DFT results

crystal, system, theory, remark, excess stress per face along the cell's 5.06 Å edge (positive if tensile) [N/m], excess stress per face perpendicular to the cell's 5.06 Å edge (positive if tensile) [N/m], magnitude of the shear excess stress per face along the cell's 5.06 Å edge [N/m]
free-standing (101) slab of polar orthorhombic (Pca21) ZrO2 with 8 cation layers, "[001] polar axis, fluorine replacing oxygen 2 for 1, 1 O replaced per 37 Å² on each face, face polarity from the unrelaxed cut", r2SCAN+rVV10, "not checked against measurements; the film left that phase as it relaxed, and what it became depends on the search", -2.18, 1.48, 0.03